DFT results

* gas-phase dissociation Ti(CH2Ph)Cl3⁻ → TiCl3 + CH2Ph⁻: ωB97M-V//ωB97X-D3(BJ) (remark: not checked against measurements) D(0 K) 3.44 eV
* gas-phase dissociation of WF₅(NiPr₂)⁺ into WF₅ + rearranged NiPr₂⁺: ωB97M-V//ωB97X-D3(BJ) (remark: not checked against measurements; the ion is at best metastable) D(0 K) -1.38 eV